Simulation summary

| Compound | Space group | System | Theory | Result |
|---|---|---|---|---|
| wurtzite GaN | P63mc | In on Ga's site next to Zn on Ga's site, charge 0, spin 1/2, about Cs symmetry, nucleus: Ga with 4 N at 1.93 to 1.96 Å, 1.95 Å from the atom with the most spin, mean of 2 alike | DD-PBE0 on HSE06 geometries | e²qQ/h for ⁶⁹Ga 10.8 MHz; net spin within the atom's Voronoi cell -0.003 electrons |
| beta-gallium(III) oxide | C2/m, #12 | (Ca_Ga + Si_Ga) complex, charge +1, spin 1/2, on the Ga site with 4 O at a mean 1.84 Å and the Ga site with 6 O at a mean 2.00 Å, about C1 symmetry, nucleus: Ga with 4 O at 1.83 to 1.87 Å, 4.28 Å from the atom with the most spin | HSE06 | e²qQ/h for ⁶⁹Ga 17.9 MHz; electric field gradient asymmetry parameter 0.83; net spin within the atom's Voronoi cell 0.001 electrons; local p-channel spin population (PAW-sphere projection) 0.001 electrons; integrated d spin density inside the atomic PAW sphere 0.001 electrons |